First-principles data

compound & case & theory & remark & Bader charge of the reacting O atom at the transition state [e] & Bader charge of the reacting H atom at the transition state [e] & Bader charge of the reacting Si atom at the transition state [e] & Bader charge of the reacting C atom at the transition state [e] \\
\hline
amorphous HfO2 with 6.7 OH per nm² & reaction C8H11O2Si* + H* → C6H6 + C2H6O2Si* at a full inhibitor layer of trimethoxy(phenyl)silane (bound by SiPh(OMe)3 + H* → SiC8H11O2* + CH4O; 2.5 per nm²), 1.19 nm² cell & r2SCAN+rVV10 & one patch of a glass that a learned potential made; other bonds change too & -1.38 & 0.42 & 3.25 & -0.61 \\